Calculated properties

Calculations on In1 K1 O2 in P6_3/mmc, hexagonal with r2SCAN+D4 yield a low-frequency dielectric constant of 9.4. With DFT-PBEsol, we obtain for Ge2 O3 in P2_1/c, monoclinic a low-frequency dielectric constant of 23.2. With DFT-r2SCAN, we obtain for Al1 As4 Ga2 In1 in R3m, rhombohedral (on the lattice of InGa2AlP4) (remark: doubtful) a low-frequency dielectric constant of 11.5. With DFT-PBEsol, we obtain for Be2 Cd2 S1 Te3 in Pmm2, orthorhombic (remark: doubtful) a low-frequency dielectric constant of 11.3. With DFT (LDA), we obtain for KLiTe in P63/mmc a low-frequency dielectric constant of 8.6. With DFT-PBEsol, we obtain for F6 In1 Na1 Rb2 in I4/m, tetragonal (+1.2% biaxial strain in the (110) plane) (remark: doubtful: the cell may not be fully relaxed) a low-frequency dielectric constant of 9.6. With DFT-PBEsol, we obtain for NaMgBN2 in I-4m2 a low-frequency dielectric constant of 6.0. Calculations on Cs2 I4 Se1 in I4/mmm, tetragonal (+3% biaxial strain in the (001) plane, other dimensions held) with DFT-PBEsol yield a low-frequency dielectric constant of 7.2. Calculations on C2 Si1 Ti1 in R3m, rhombohedral (+2% biaxial strain in the (0001) plane, other dimensions held) with DFT-r2SCAN yield a low-frequency dielectric constant of 18.4. Calculations on Cl2 Cu1 K1 in R-3m, rhombohedral (+2% biaxial strain in the (0001) plane) with DFT-r2SCAN yield a low-frequency dielectric constant of 3.3. Calculations on Br1 Ca1 H1 O1 in P6_3mc, hexagonal with DFT-r2SCAN yield a low-frequency dielectric constant of 7.0. With DFT-r2SCAN, we obtain for Ge1 H6 K2 O6 in R-3, rhombohedral a low-frequency dielectric constant of 6.2.